## Ge3Bi10Se2Te21 (Cm), middle pair
HSE results
remark: doubtful: it includes the strain energy of another functional's geometry
E_int of the pair (< 0 for attraction): -0.378 eV